Simulation summary

We ran HSE06//r2SCAN+rVV10 on α-cristobalite SiO2(101) with 4.9 single silanols per nm², after adsorbing 4.9 HCl per nm² (1.63 nm² cell) and found that its highest occupied level of the slab (relative to vacuum) is -8.53 eV and its lowest unoccupied level of the slab (relative to vacuum) is -1.96 eV.
We ran HSE06 on r2SCAN+rVV10 geometries on (Si_Hf, V_O) defect pair at the 180° domain wall parallel to (010) in the polar orthorhombic Pca2₁ phase of Hf0.5Zr0.5O2 (tetragonal pattern preserved, polar layers aligned, layered cation ordering along c, charge state 0, defect at (0, 0, 0) and (0.25, -0.25, 0.25) in the nonpolar parent cell, 3-fold coordinated O site, one defect per 53 Å² of wall area, wall motion with O remaining inside its cation tetrahedron) (remark: not checked against measurements; the defect partly reverses its neighbours; the wall slides freely from some places; only estimated from the clean wall's barrier) and found that its highest overall climb for the wall to pass the defect (easier direction) is 1.139 eV and its highest overall climb for the wall to pass the defect (harder direction) is 1.263 eV.
When RuO4 adsorbed on a full inhibitor layer of ethanol (bound by EtOH → C2H5O* + ½ H2; 6.7 per nm²) on bare TiN(100) (1.78 nm² cell, gas at 10 Pa) is calculated with transition-state theory on rev-vdW-DF2//r2SCAN+rVV10 (remark: not checked against measurements; its electronic state is in doubt; the adsorbed precursor is ionized, so this holds only at about one per cell; with estimated vibrations), the log10 of the equilibrium fractional coverage by the intact molecule, ignoring reactions (250 °C) is -3.3.
When the reaction SiMe3(NMe2) → C5H14NSi* + H* (by C-H scission; SiMe3(NMe2) = (dimethylamino)trimethylsilane) on clean (100) surface of TiC (1.21 nm² supercell) is calculated with r2SCAN+rVV10 (remark: not checked against measurements), the reaction energy (from the separated reactants to the adsorbed products) is -0.18 eV.
When Rh on C's site in C (Fd-3m) is calculated with DD-RSH-CAM, the distance from the Rh atom to its nearest neighbour, C (charge +1) is 1.80 Å, the displacement of the Rh atom from the lattice site (charge +1) is 0.02 Å, the distance from the Rh atom to its nearest neighbour, C (charge 0) is 1.81 Å, the displacement of the Rh atom from the lattice site (charge 0) is 0.11 Å, the distance from the Rh atom to its nearest neighbour, C (charge -1) is 1.80 Å and the displacement of the Rh atom from the lattice site (charge -1) is 0.25 Å.
When a free-standing (101) film of 5 cation layers cut from tetragonal (P42/nmc) HfO2 (indexed on a 3.6 × 3.6 × 5.2 Å cell, bare) is calculated with PBEsol on r2SCAN+rVV10 geometries (remark: not checked against measurements; it may have no barrier to the lower form; only metastable), the surface energy (mean of both faces) is 1.24 J/m2, the energy relative to the bulk monoclinic (P21/c) phase is 481.3 meV per cation and the magnitude of the difference between its faces' vacuum levels is 0.00 eV.
We ran PBE0-D3(BJ)//ωB97X-D3(BJ) on the gas-phase dissociative electron attachment e⁻ + InH2 → InH⁻ + H (remark: not checked against measurements) and found that its thermochemical threshold energy at 0 K is 1.05 eV.
We ran HSE06 ΔSCF on r2SCAN geometries on an O atom (neighbours Ga at 1.92 Å (which has 4 O), Ga at 1.99 Å (4 O), In at 2.10 Å (5 O), Zn at 2.32 Å (4 O); 3.8 Å from the defect) at an O vacancy (charge +2; the missing O was bonded to 2 Ga and 1 Zn; nearest metals Zn at 1.9 Å, Ga at 2.2 Å, Zn at 2.5 Å, Zn at 2.6 Å and Ga at 2.9 Å) in a-InGaZnO (In:Ga:Zn = 1:1:2) (remark: not checked against measurements; a learned potential made the glass; includes a lasting rearrangement of the glass; without the cell's charged background, about 0.2 eV higher per unit of positive charge) and found that its core-level O 1s binding-energy shift (relative to its element's mean in the defect-free film) is 1.14 eV.